Computed values

[HSE06 + SOC] arsenolamprite (As): relaxation-time-normalized electrical conductivity of the undoped crystal parallel to the a axis at room temperature = 0.0014 ×10¹⁸ per Ω m s, relaxation-time-normalized electrical conductivity of the undoped crystal parallel to the a axis at 600 K = 0.060 ×10¹⁸ per Ω m s, relaxation-time-normalized electrical conductivity of the undoped crystal parallel to the a axis at 900 K = 0.34 ×10¹⁸ per Ω m s, ratio of b-axis electrical conductivity to relaxation time at room temperature without doping = 0.0082 ×10¹⁸ per Ω m s, ratio of b-axis electrical conductivity to relaxation time at 600 K without doping = 0.35 ×10¹⁸ per Ω m s, ratio of b-axis electrical conductivity to relaxation time at 900 K without doping = 1.6 ×10¹⁸ per Ω m s
[r2SCAN + SOC] CuInZrSe3 [Cmcm, no. 63] (remark: The undoped crystal's own electrons and holes change the coefficient by 10 μV/K or more up to 10¹⁹ per cm³ at 600 K and up to 10²⁰ at 900 K, and the second set's often at heavier doping and lower temperature too. Those values hang on the gap, and on giving electrons and holes the same relaxation time. r2SCAN usually makes a gap too narrow. HSE06 gives these bands a gap of 0.78 eV): undoped conductivity σ divided by scattering time τ at room temperature = 0.00044 ×10¹⁸ per Ω m s, undoped conductivity σ divided by scattering time τ at 600 K = 0.11 ×10¹⁸ per Ω m s, undoped conductivity σ divided by scattering time τ at 900 K = 0.90 ×10¹⁸ per Ω m s